Rb2LiVO4 in Cmc21 / r2SCAN / net magnetic moment μ: 0.00 μB per atom
Ba4Ti2Nb10O17F2 in I4/mmm, (001) surface plane / r2SCAN / work function φ: 2.06 eV
RhAs in Pnma / r2SCAN+rVV10 / formation energy from the elements: -0.54 eV/atom
Ni4GeB in Pnma, (114) surface, no spin / r2SCAN / surface formation energy: 1.77 J m⁻²
TbRu2P in Pnma, (201) surface plane / r2SCAN / work function φ: 3.65 eV
AgMgGe22O47 in Pm / r2SCAN / net magnetic moment μ: 0.00 μB per atom
CsAgTe in P4/nmm, (100) surface plane, atoms: as cut / HSE06, as a correction to r2SCAN+rVV10 / IP (HSE06): 3.92 eV / depth of the HSE06 conduction band minimum below the vacuum level: 2.16 eV
KSc4Zr6C9F2 in R-3m / r2SCAN+rVV10 / mass density: 5.16 g/cc / decomposition energy (negative if stable): 67 meV per atom / cohesive energy: 6.93 eV/atom / D(E_F): 0.14 per eV per atom
LiLa2FeO6 in I-42m / r2SCAN+U / calculated minimum direct band gap: 0.81 eV
Sc2O in P-3m1 / r2SCAN+rVV10 / bulk modulus B_0: 114 GPa
Ca4P2O in I4/mmm, interstitial H / r2SCAN, against HSE06's band edges / donor CTL below the CB minimum: 0.89 eV / acceptor ionization energy ΔE_A from the valence band edge: 1.16 eV / depth of the defect's deepest level from the nearer band edge: 0.89 eV
SrBi4ZnO12 in P21/m / HSE06 / calculated band gap with SOC: 2.30 eV
RbTlSn2O3 in P213 / r2SCAN / net magnetic moment μ: 0.00 μB per atom
pyrochlore Ca2Ru2O7 / r2SCAN+rVV10 / shear modulus G: 96 GPa / modulus of elasticity in tension: 243 GPa
K6Ba2Pt15 in R-3m / r2SCAN / net magnetic moment μ: 0.00 μB per atom
TaWCoNiB2 in Pmn21, (001) surface plane, spin-paired calculation / r2SCAN / surface formation energy: 3.60 J m⁻²